According to LAK on r2SCAN geometries, a Ga atom (bonded to 4 O; to 5 O without the defect; 2.46 Å from the defect) at an O vacancy holding one H (charge +1; as H on metal; the missing O was bonded to 3 Ga and 1 Zn; nearest metals Ga at 2.1 Å, Zn at 2.2 Å, Ga at 2.4 Å, Ga at 2.5 Å and Ga at 3.1 Å) in low-density a-InGaZnO4 (ρ = 5.53 g/cm³) (remark: such values missed their lab check; a learned potential made the glass; the structure isn't a minimum in HSE06) has a quadrupole interaction constant C_Q of the ⁷¹Ga nucleus of 12.3 MHz.
At the HSE06 on r2SCAN geometries level, a Ga atom (bonded to 4 O; 3.70 Å from the defect) at an O vacancy (charge +2; the missing O was bonded to 3 In and 1 Ga; nearest metals In at 2.1 Å, In at 2.5 Å, In at 2.5 Å, Ga at 2.8 Å and Ga at 3.7 Å) in amorphous indium gallium zinc oxide with an atomic ratio of In:Ga:Zn = 3:2:1 (remark: such values missed their lab check; a learned potential made the glass) shows a quadrupole interaction constant C_Q of the ⁷¹Ga nucleus of -20.3 MHz.
At the HSE06 on r2SCAN geometries level, a Ga atom (bonded to 4 O; to 5 O without the defect; 3.48 Å from the defect) at an O vacancy (charge +2; the missing O was bonded to 1 In and 2 Ga; nearest metals Ga at 1.8 Å, Ga at 2.2 Å, In at 2.7 Å, Ga at 3.5 Å and Ga at 3.5 Å) in amorphous indium-gallium oxide (1:2 In:Ga) (remark: such values missed their lab check; a learned potential made the glass; includes a lasting rearrangement of the glass; the sign means little, as η is near 1) shows a quadrupole interaction constant C_Q of the ⁷¹Ga nucleus of -31.7 MHz.
At the DFT-r2SCAN level, a Ga atom (with a share of the trapped electrons; neighbours O at 1.86, 1.92 and 1.96 Å; nearest metal Ga at 2.49 Å; 1.59 Å from the defect) at an O vacancy (charge 0; the missing O was bonded to 3 Ga; nearest metals Ga at 1.6 Å, Ga at 1.6 Å, Ga at 1.9 Å, Ga at 3.4 Å and Ga at 3.5 Å) in amorphous Ga2O3 (a-Ga2O3) (remark: such values missed their lab check; a learned potential made the glass) shows a quadrupole interaction constant C_Q of the ⁷¹Ga nucleus of -20.1 MHz and an asymmetry ηQ of the quadrupole coupling tensor of 0.61.
At the LAK on r2SCAN geometries level, a Ga atom (bonded to 5 O at 1.86 to 2.09 Å) in amorphous indium gallium zinc oxide with an atomic ratio of In:Ga:Zn = 2:1:1 (defect-free, melt-quenched sample 7) (remark: such values missed their lab check; a learned potential made the glass) shows a quadrupole interaction constant C_Q of the ⁷¹Ga nucleus of -17.3 MHz.
At the HSE06 on r2SCAN geometries level, a Ga atom (bonded to 4 O; 3.40 Å from the defect) at an O vacancy (charge 0; the missing O was bonded to 3 In; nearest metals In at 1.7 Å, In at 1.9 Å, In at 2.6 Å, Ga at 3.4 Å and Ga at 3.5 Å) in amorphous indium-gallium oxide (1:1 In:Ga) (remark: such values missed their lab check; a learned potential made the glass) shows a quadrupole interaction constant C_Q of the ⁷¹Ga nucleus of 21.2 MHz.
According to DFT-r2SCAN, a Ga atom (neighbours O at 1.83, 1.84 and 1.92 Å; H at 1.60 Å; nearest metal Ga at 2.97 Å; 1.6 Å from the defect) at an O vacancy holding one H (charge +1; as H on metal; the missing O was bonded to 1 In, 1 Ga and 1 Zn; nearest metals Ga at 1.6 Å, In at 2.1 Å, Zn at 2.4 Å, Zn at 3.2 Å and Zn at 3.3 Å) in amorphous In-Ga-Zn oxide (In:Ga:Zn = 1:1:2) (remark: such values missed their lab check; a learned potential made the glass) has a quadrupole interaction constant C_Q of the ⁷¹Ga nucleus of 18.2 MHz and an asymmetry ηQ of the quadrupole coupling tensor of 0.58.